{"formula": "Pt2Si", "sg": "I4/mmm", "xc": "r²SCAN", "Pt–Si nearest-neighbor distance [angstrom]": 2.47}
{"formula": "Pt5InP", "sg": "P4/mmm, #123", "xc": "r²SCAN", "Pt–P nearest-neighbor distance [angstrom]": 2.44, "Pt–In nearest-neighbor distance [angstrom]": 2.80}